Calculated properties

compound; symmetry; system; method; result
L10 NiCu; P4/mmm; Co substituting for Ni (CoNi), site fraction 1/16; PBEsol; substitution energy 0.41 eV
FeCoNi3 (001); Cmcm; 6.9 Å slab; BEEF-vdW; net magnetization 1.31 μB per atom
half-Heusler MnIrSn; -; -; PBEsol; net magnetization 1.12 μB per atom
MgCd2Se3 (10-10); P-3m1; 13.7 Å slab; HSE06; E_vac − E_VBM 6.25 eV